Free holes in beta-SrCN2 in R-3m, No. 166 was studied in r2SCAN + SOC, where its Seebeck coefficient S at room temperature and doping concentration 1e+18 cm⁻³ equals 597 μV/K, its Seebeck coefficient S at room temperature and doping concentration 1e+19 cm⁻³ equals 401 μV/K, its Seebeck coefficient S at room temperature and doping concentration 1e+20 cm⁻³ equals 215 μV/K and its Seebeck coefficient S at room temperature and doping concentration 1e+21 cm⁻³ equals 80 μV/K.
Free holes in TlErSe2 in R-3m, No. 166 was studied in r2SCAN + SOC, where its Seebeck coefficient S at room temperature and doping concentration 1e+18 cm⁻³ equals 338 μV/K, its Seebeck coefficient S at room temperature and doping concentration 1e+19 cm⁻³ equals 156 μV/K and its Seebeck coefficient S at room temperature and doping concentration 1e+20 cm⁻³ equals 46 μV/K.
Within HSE06 + SOC, electrons in Ba8ZrTi7O24 in I4mm is found to have a Seebeck coefficient S at room temperature and doping concentration 1e+18 cm⁻³ of -522 μV/K, a Seebeck coefficient S at room temperature and doping concentration 1e+19 cm⁻³ of -324 μV/K, a Seebeck coefficient S at room temperature and doping concentration 1e+20 cm⁻³ of -131 μV/K and a Seebeck coefficient S at room temperature and doping concentration 1e+21 cm⁻³ of -25 μV/K.
Free holes in Mg2CdTe3 in Cc, No. 9 was studied in HSE06 + SOC, where its Seebeck coefficient S at room temperature and doping concentration 1e+18 cm⁻³ equals 519 μV/K, its Seebeck coefficient S at room temperature and doping concentration 1e+19 cm⁻³ equals 323 μV/K, its Seebeck coefficient S at room temperature and doping concentration 1e+20 cm⁻³ equals 144 μV/K and its Seebeck coefficient S at room temperature and doping concentration 1e+21 cm⁻³ equals 42 μV/K.